{"compound": "Gd2Zr2O7", "space_group": "C2/m", "system": "at 300 K", "method": "r2SCAN", "cubic forces at classical thermal displacements percent of harmonic": 15, "four phonon percent of heat carrying phonons scattering": 13, "tunnelling percent of conductivity": 7}
{"compound": "orthorhombic vanadyl diphosphate ((VO)2P2O7)", "space_group": "Pbcn", "method": "r2SCAN+U", "rms displacement at 298 K (V, a) [Å]": 0.060, "rms displacement at 298 K (V, b) [Å]": 0.063, "rms displacement at 298 K (V, c) [Å]": 0.065, "rms displacement at 298 K (P, a) [Å]": 0.063, "rms displacement at 298 K (P, b) [Å]": 0.056, "rms displacement at 298 K (P, c) [Å]": 0.068}